Calculated properties

CH3CH(CH2)CH3 transfer from adsorbed Al(CH3CH(CH2)CH3) to the Al-terminated Ni2Al3(10-11) surface leaving an adsorbed Al atom | rev-vdW-DF2 | Al-C distance in the transition state (breaking bond) 2.48 Å | magnitude of the transition state's imaginary frequency (rigid slab) 76 cm-1 | net Bader charge on the adsorbate in the transition state -0.61 e | zero-point correction to the forward barrier -0.04 eV
aluminum–ligand bond scission Al(CH3CH(CH2)CH3)F2* → AlF2* + CH3CH(CH2)CH3* on Al/Ru-terminated RuAl(110) | rev-vdW-DF2 | Al-C distance in the transition state (breaking bond) 3.05 Å | magnitude of the transition state's imaginary frequency (rigid slab) 177 cm-1 | net Bader charge on the adsorbate in the transition state -0.04 e | zero-point correction to the forward barrier -0.04 eV
Al(CH3CH(CH2)CH3)3* → Al(CH3CH(CH2)CH3)2* + CH3CH(CH2)CH3* on Al/Ni-terminated NiAl(110) with 1.8 PF3 nm⁻² preadsorbed, in-plane cell area 1.64 nm² | rev-vdW-DF2 (remark: the saddle has no imaginary mode on a rigid slab) | Al-C distance in the transition state (breaking bond) 2.87 Å | net Bader charge on the adsorbate in the transition state 0.19 e | zero-point correction to the forward barrier -0.02 eV
step Al(CH3)I* → AlI* + CH3* on the (001) surface of η2-CuAl (b < c < a) with Al/Cu termination | rev-vdW-DF2 | Al-C distance in the transition state (breaking bond) 3.12 Å | magnitude of the transition state's imaginary frequency (rigid slab) 16 cm-1 | net Bader charge on the adsorbate in the transition state -0.90 e | zero-point correction to the forward barrier -0.01 eV
Al(CH3)2Cl2(ads) → Al(CH3)Cl2(ads) + CH3(ads) on Al/Cu-terminated θ CuAl2(101) | rev-vdW-DF2 (remark: DFT didn't follow the whole path) | Al-C distance in the transition state (breaking bond) 2.11 Å | magnitude of the transition state's imaginary frequency (rigid slab) 217 cm-1 | net Bader charge on the adsorbate in the transition state -0.76 e | zero-point correction to the forward barrier -0.01 eV
reaction Al(hfac)(CH3)2* → Al(hfac)(CH3)* + CH3* on Rh(100), hfac: hexafluoroacetylacetonate | rev-vdW-DF2 | Al-C distance in the transition state (breaking bond) 2.77 Å | magnitude of the transition state's imaginary frequency (rigid slab) 90 cm-1 | net Bader charge on the adsorbate in the transition state -0.07 e | zero-point correction to the forward barrier -0.03 eV
Al(CH3)2Cl* dissociation to Al(CH3)Cl* and CH3* on Al–Rh-terminated RhAl(110) with an adlayer of 15.8 Al atoms nm⁻², in-plane cell area 1.01 nm² | rev-vdW-DF2 (remark: the surface itself rearranges) | Al-C distance in the transition state (breaking bond) 2.61 Å | magnitude of the transition state's imaginary frequency (rigid slab) 67 cm-1 | zero-point correction to the forward barrier -0.01 eV